Nb4Ir4Ga2BiSb in I-4, +6.75% shear strain between [110] and [001]; HSE06; avg. NN distance rNN: 2.567 Å; distance from niobium to the closest atom in its first coordination shell: 2.505 Å; longest Nb–neighbour distance in the first coordination sphere: 3.133 Å